DFT results

Au8S in F-43m, at 6 GPa
functional: r2SCAN meta-GGA
lattice constant a: 8.784 Å
density: 15.76 g/cm³
mean distance to the nearest neighbour: 2.582 Å
shortest distance from Au to its first shell of neighbours: 2.190 Å
longest distance from Au to its first shell of neighbours: 3.141 Å
change in volume: -4.934 %

MgS in F-43m
functional: r2SCAN meta-GGA
lattice constant a: 5.663 Å
density: 2.062 g/cm³
mean distance to the nearest neighbour: 2.452 Å
shortest distance from Mg to its first shell of neighbours: 2.452 Å
longest distance from Mg to its first shell of neighbours: 2.452 Å
measured: a = 5.62 Å (zincblende); MgS (Fm-3m): density 2.68 g/cm³ (pycnometry)

InN2Sc in R-3m, -2% biaxial strain in the (0001) plane
functional: DFT (PBEsol)
lattice constant a: 3.187 Å
lattice constant c: 15.75 Å
density: 6.754 g/cm³
mean distance to the nearest neighbour: 2.241 Å
shortest distance from N to its first shell of neighbours: 2.222 Å
longest distance from N to its first shell of neighbours: 2.299 Å

InAl2BP4 in P3m1
functional: r2SCAN meta-GGA
lattice constant a: 3.774 Å
lattice constant c: 12.68 Å
density: 3.223 g/cm³
mean distance to the nearest neighbour: 2.254 Å
shortest distance from Al to its first shell of neighbours: 2.334 Å
longest distance from Al to its first shell of neighbours: 2.380 Å

Co7K4Pb2 in R-3m
functional: DFT (PBE)
lattice constant a: 6.398 Å
lattice constant c: 28.45 Å

Ge6SiSn5 in P31m, -1% biaxial strain in the (0001) plane
functional: DFT (PBE)
lattice constant a: 7.387 Å
lattice constant c: 7.107 Å
density: 5.227 g/cm³
mean distance to the nearest neighbour: 2.563 Å
shortest distance from Sn to its first shell of neighbours: 2.641 Å
longest distance from Sn to its first shell of neighbours: 2.698 Å

Ge2Pd2Ru3Si3 in Cmmm, at 1.5 GPa
functional: r2SCAN meta-GGA
lattice constant a: 4.228 Å
lattice constant b: 21.36 Å
lattice constant c: 2.969 Å
density: 9.233 g/cm³
mean distance to the nearest neighbour: 2.565 Å
shortest distance from Si to its first shell of neighbours: 2.560 Å

CGeRb4S2Si2 in Cm, +2.4% uniaxial strain along [100]
functional: DFT (PBE)
lattice constant a: 14.78 Å
lattice constant b: 5.965 Å
lattice constant c: 7.400 Å
density: 3.079 g/cm³
mean distance to the nearest neighbour: 2.577 Å
shortest distance from Si to its first shell of neighbours: 1.816 Å

CoPd in R-3m, +2% uniaxial strain along [0001]
functional: DFT (PBEsol)
lattice constant a: 2.626 Å
lattice constant c: 12.94 Å
density: 10.66 g/cm³
mean distance to the nearest neighbour: 2.626 Å
shortest distance from Pd to its first shell of neighbours: 2.626 Å
longest distance from Pd to its first shell of neighbours: 2.636 Å

Ag5CuSn2 in Pm, -1% uniaxial strain along [001]
functional: DFT-LDA
lattice constant a: 5.015 Å
lattice constant b: 4.638 Å
lattice constant c: 5.807 Å
density: 10.33 g/cm³
mean distance to the nearest neighbour: 2.817 Å
shortest distance from Cu to its first shell of neighbours: 2.808 Å

LaNbO4 in P-4m2, at 4 GPa
functional: DFT (PBEsol)
lattice constant a: 3.582 Å
lattice constant c: 5.629 Å
density: 6.800 g/cm³
mean distance to the nearest neighbour: 2.147 Å
mean distance from the La site to its 4 nearest neighbours: 2.271 Å
measured: LaNbO4 (monoclinic, C2/c) at ambient pressure: density 5.906 g/cm³ (powder, X-ray density, XRD unit cell)

Al2Ga2InN5 in Cm, +1.6% uniaxial strain along [001]
functional: DFT (PBEsol)
lattice constant a: 16.69 Å
lattice constant b: 3.187 Å
lattice constant c: 4.603 Å
density: 5.339 g/cm³
mean distance to the nearest neighbour: 1.929 Å
shortest distance from In to its first shell of neighbours: 2.122 Å

Co6Fe in R-3m, +1.5% biaxial strain in the (0001) plane
functional: DFT (PBEsol)
lattice constant a: 2.494 Å
lattice constant c: 41.88 Å
density: 9.038 g/cm³
mean distance to the nearest neighbour: 2.449 Å
shortest distance from Fe to its first shell of neighbours: 2.488 Å
longest distance from Fe to its first shell of neighbours: 2.494 Å

InGaO3 in R3c, -1.5% biaxial strain in the (0001) plane
functional: DFT (PBEsol)
lattice constant a: 5.188 Å
lattice constant c: 14.00 Å
density: 7.099 g/cm³
mean distance to the nearest neighbour: 1.966 Å
shortest distance from O to its first shell of neighbours: 1.933 Å
longest distance from O to its first shell of neighbours: 2.241 Å

tetragonal HfO2, -1.5% biaxial strain in the (001) plane
functional: DFT (PBEsol)
lattice constant a: 3.499 Å
lattice constant c: 5.167 Å
density: 11.05 g/cm³
mean distance to the nearest neighbour: 2.042 Å
shortest distance from O to its first shell of neighbours: 2.042 Å
longest distance from O to its first shell of neighbours: 2.042 Å
measured: unstrained HfO2 (phase not stated): density 10.2 g/cm³

SnTe2Zn in R-3m, at 1 GPa
functional: DFT (PBEsol)
lattice constant a: 4.167 Å
lattice constant c: 20.62 Å
density: 7.059 g/cm³
mean distance to the nearest neighbour: 2.905 Å
shortest distance from Te to its first shell of neighbours: 2.849 Å
longest distance from Te to its first shell of neighbours: 3.072 Å